## FeB-type HfSi
DFT-r2SCAN results
K_0: 160 GPa

## BiY4As2Te (P2/m)
r2SCAN+rVV10 results
stiffness coefficient c46: 20.1 GPa